First-principles data

CrSb₃S₈ in #166, 2D slab, 1-layer slab by hybrid DFT (HSE06) → net spin moment 0.2 Bohr magnetons per atom
IrS2O8 in C2/m, F substituting for O (site 1 of 3), 1 in 24 by r²SCAN50 (remark: doubtful) → calculated widest gap in the density of states around EF 3.703 eV
Sc5Si2Sb in Fmmm, Nb substituting for Sc (9-fold site), 1 in 20 by DFT (r2SCAN) → electronic density of states near the Fermi level (within about 0.4 eV) 1.063 states/eV per atom
WPt₅(100) slab in #65, 7.8-Å-thick slab by PET-OMat-S (machine-learned potential) → surface energy γ 2.1 J m-2
Cd₃ZnS₃Se in #38, indium substituting for zinc, 1-in-4 replacement by DFT (r2SCAN) → cell length a 4.150 Å, b-axis lattice constant 8.286 Å, lattice constant c 11.75 Å, ⟨dNN⟩ (dopant site, 4-fold coordination) 2.639 Å, lattice volume change on a per-atom basis 2.521 %
NbW₃Mo₂(110) slab in #74, 8.1-Å-thick slab by MS0 → E_vac − EF 4.0 eV
TaWS₃Se, 2D slab by vdW-DF3-opt1 (remark: doubtful) → E_vac − EF 5.8 eV
Zr₃RhCu₂Al₃ in #157, neutral boron interstitial, 27-atom host supercell, chemical potentials taken from the elemental phases by hybrid DFT (HSE06) (remark: doubtful: it includes the strain energy of another functional's geometry) → E_f 0.7 eV
Sr₃Pd₇In₂ in #166, sodium substituting for strontium (20-fold site), 1-in-12 replacement by hybrid DFT (HSE06) → electronic density of states near the Fermi level (within about 0.4 eV) 0.338 states/eV per atom
Al3PSb2 in Pm by DFT (PBEsol) → calculated widest gap in the density of states around EF 0.602 eV, calculated HOMO-LUMO energy gap ΔEHL 0.602 eV
Y₃AgZn₂(110) slab in #123, 5.0-Å-thick slab by DFT (r2SCAN) → average nearest-neighbour interatomic distance 2.949 Å, film thickness t from the outermost nuclear positions 3.058 Å, shortest interatomic distance 2.922 Å
Y2Sb in I4/mmm, Si substituting for Sb, 1 in 10 by DFT (r2SCAN) → electronic density of states near the Fermi level (within about 0.4 eV) 1.006 states/eV per atom
CrMn₂Co(110) slab in #123, 4.0-Å-thick slab by PBEsol+DMFT → maximum PM-phase persistent d-shell moment 2.910 μ_B, max. instantaneous d moment 3.263 μ_B
LaYAgAl(110) slab in #216, 10.4-Å-thick slab by MS-PBEl (remark: doubtful: it includes the strain energy of another functional's geometry) → surface energy γ 0.9 J m-2
Sc₃PtZn₃Si₂ in #189 by MACE-MPA-0 (machine-learned potential) → G_VRH 54.71 GPa, E_VRH 135.8 GPa, elastic stiffness c11 143.1 GPa, elastic stiffness c12 38.13 GPa, elastic stiffness c13 70.01 GPa, elastic stiffness c33 154.7 GPa
InAl₅ in #123, zinc substituting for aluminum (site 1 of 3), 1-in-20 replacement by DFT (r2SCAN) (remark: doubtful: the k-mesh, or the interpolation on it, may be too coarse) → cell length a 2.848 Å, lattice constant c 13.12 Å, ⟨dNN⟩ (dopant site, 12-fold coordination) 2.859 Å, lattice volume change on a per-atom basis 0.492 %